Simulation summary

Within r2SCAN+rVV10, a single germanium atom on the (100) face of molybdenum (remark: not checked against measurements; the slab's magnetism may be an artefact) is found to have an atomic adsorption energy with respect to the isolated atom (negative means binding) of -6.287 eV.
a lone W adatom on two epitaxial Mo monolayers strained to the in-plane lattice of the underlying Ta(110) was studied in PBEsol (remark: the same calculation in r2SCAN+rVV10 missed its lab check on metal adatoms; the added element's arrangement is assumed), where its atomic adsorption energy with respect to the isolated atom (negative means binding) equals -7.231 eV.